{"formula": "chalcopyrite GaAs₀.₅P₀.₅", "case": "As-on-Ga antisite defect", "xc": "r2SCAN with HSE06 band edges", "(2+/+) defect level above the top of the valence band [eV]": 0.47, "(2+/+) defect level below the bottom of the conduction band [eV]": 1.59, "(+/0) defect level above the top of the valence band [eV]": 0.90, "(+/0) defect level below the bottom of the conduction band [eV]": 1.15, "(0/−) defect level above the top of the valence band [eV]": 1.81, "(0/−) defect level below the bottom of the conduction band [eV]": 0.24}
{"formula": "orthorhombic LaV₂O₆(IO₃)", "sg": "Pbcm", "case": "substitutional N impurity at the O site, 4d position, fractional coordinates 0.46, 0.78, 0.25", "xc": "r2SCAN with HSE06 band edges", "remark": "further charges may be stable", "(3+/2+) defect level above the top of the valence band [eV]": 1.03, "(3+/2+) defect level below the bottom of the conduction band [eV]": 2.92, "(2+/+) defect level above the top of the valence band [eV]": 1.29, "(2+/+) defect level below the bottom of the conduction band [eV]": 2.66, "(+/−) defect level above the top of the valence band [eV]": 1.75, "(+/−) defect level below the bottom of the conduction band [eV]": 2.20}
{"formula": "rhombohedral Sb", "sg": "R-3m", "case": "dilute P solute", "xc": "r2SCAN+rVV10", "remark": "it replaces Sb", "solution energy relative to the elemental solute [eV]": 0.45, "dissolution enthalpy under solute-saturated conditions [eV]": 0.45, "volume change of the host lattice [Å³ per solute atom]": -12.2}
{"formula": "La3Au3Bi4", "sg": "I-43d", "case": "(110) surface, ending in LaAu over Bi, from the bulk band edges", "xc": "DFT-HSE06", "electron affinity (EA) [eV]": 3.32}
{"formula": "rhombohedral KZn₄P₃", "sg": "R3̄m", "case": "H in an interstitial position, at the defect's most favorable μ limit", "xc": "r2SCAN with HSE06 band edges", "formation energy with the Fermi level at midgap [eV]": 1.45}
{"formula": "monoclinic Ga(SO₄)F(101̄) surface", "sg": "C2/c", "case": "terminated by O over GaSO₂F, from the bulk band edges", "xc": "DFT-r2SCAN", "electron affinity (EA) [eV]": 4.09}
{"formula": "Sr2ScO3I", "sg": "P4/nmm", "xc": "r2SCAN+rVV10", "atomic volume [Å³ per atom]": 19.4}
{"formula": "CaRu2GeP", "sg": "I4mm", "case": "(101) surface, ending in Ge over Ru", "xc": "DFT-r2SCAN", "WF [eV]": 4.65}
{"formula": "orthorhombic YPS", "sg": "Pnma", "case": "neutral Y vacancy defect, Y-rich chemical potential, lattice site 4c, frac. coords. [0.01, 0.25, 0.15]", "xc": "DFT-r2SCAN", "energy of formation with atoms fixed at their unrelaxed positions [eV]": 7.99}
{"formula": "cubic TiV₃N₄", "sg": "Pm3̄m", "case": "Ti/V site exchange, charge: 0", "xc": "DFT-r2SCAN", "ΔE for site exchange of a nearby atom pair [eV]": 0.08}
{"formula": "orthorhombic PuSi(001) surface", "sg": "Pnma", "case": "terminated by PuSi over PuSi", "xc": "DFT-r2SCAN", "displacement of surface plutonium atoms away from the middle of the slab [Å]": -0.03, "displacement of surface silicon atoms away from the middle of the slab [Å]": -0.10}
{"formula": "GaN₁₋ₓAsₓ (x = 0.071)", "sg": "P6₃mc", "case": "randomly mixed alloy", "xc": "DFT-HSE06", "computed energy band gap [eV]": 1.87}